Simulation summary

compound, space group, functional, calculated band gap [eV]
InBN2, P-4m2, GW (G0W0@PBEsol), 1.57
SrCaIn2Sn8, C2/m, HSE06, 0.00